Simulation summary

* Pd<sub>2</sub>SiS<sub>6</sub> [C2/m, monoclinic]: r²SCAN+D3(BJ) average nearest-neighbor distance at the 6-coordinate Si site 2.311 Å